DFT results

Q: What does MACE-MPA-0 (machine-learned potential) give for Cs2RbBr3 (P-3m1)?
A: The bulk modulus K is 11 GPa.

Task: estimate the vdW-DF result for SnZnSeTe (P63mc).
Answer: heat of formation -0.41 eV/atom

Task: estimate the r2SCAN result for MgGa4As4Se (R3m, No. 160).
Answer: hole eff. mass (directional harmonic avg.) 0.155 m_e

Task: estimate the PBEsol result for ScRhNi2 (P4/mmm).
Answer: N(E) within ~0.2 eV of EF 1.105 states/eV per atom, Fermi velocity averaged over the Fermi surface 2.677 10⁵ m/s, spin polarization P close to the Fermi level -16.30 %, G_Hill 80.05 GPa, Hill Young's modulus EH 209.0 GPa and C11 251.3 GPa

Task: estimate the OFR2 result for Si3GeC6 (Cm, No. 8) ((100) plane strained biaxially by -1.5%).
Answer: strain energy per atom 7.516 meV/atom and mean in-plane stress σ∥ (positive = tensile) -7.438 GPa

Q: What does PBEsol give for NaLiCdO2 (P3m1, No. 156) ((11-20) plane strained biaxially by +1.5%) (remark: doubtful)?
A: The orientationally averaged electronic relative permittivity εr,∞ is 4.543 and the static refractive index n(0) averaged over directions is 2.131.

Task: estimate the LDA result for YPtZnAl2 (I4mm, No. 107).
Answer: heat of formation -0.79 eV/atom

Task: estimate the PET-OMat-S (machine-learned potential) result for rhombohedral double perovskite La2MnNiO6 (remark: without LO-TO splitting).
Answer: highest phonon wavenumber at q = 0 (without LO–TO splitting) 620 cm^-1

Task: estimate the r2SCAN result for Cs2GeF2Cl4 (I4/mmm) (at 1 GPa).
Answer: a 6.842 Å, cell length c 10.19 Å, mass density 3.608 g/cm³, average nearest-neighbor distance 2.403 Å, minimum first-shell distance around F 1.807 Å and maximum first-shell bond length around fluorine 1.807 Å

Q: What does PBEsol give for NaPtAgGe2 (I-4m2, No. 119)?
A: The heat of formation is -0.21 eV/atom.

Q: What does PET-OMAD-S (machine-learned potential) give for InGaNBi (P3m1, No. 156)?
A: The C11 is 96.96 GPa, the C12 is 55.12 GPa, the C13 is 25.29 GPa, the C33 is 91.80 GPa and the C44 is 0.08 GPa.

Task: estimate the PET-OMAD-S (machine-learned potential) result for Ga3Al2N4P (R3m).
Answer: softest optical mode frequency at q = 0 (negative if unstable) 71.50 cm^-1